Crystal & Method & Remark & Harmonic ΔG_ads at 200 °C, 10 Pa [eV] & Harmonic ΔG_ads at 300 °C, 10 Pa [eV] & Harmonic ΔG_ads at 400 °C, 10 Pa [eV] \\
\hline
CH2CNH adsorbed on Al/Cu-terminated η2-CuAl(001) (axes b < c < a) & RPBE//rev-vdW-DF2 & the same calculation in rev-vdW-DF2 missed its lab check on binding energies & -0.57 & -0.28 & 0.01 \\
HI adsorbate on D0₂₃-type ZrAl3(110), Al termination & optB88-vdW//rev-vdW-DF2 & the same calculation in rev-vdW-DF2 missed its lab check on binding energies; some starts fell apart, so it may be short-lived & 0.62 & 0.84 & 1.05 \\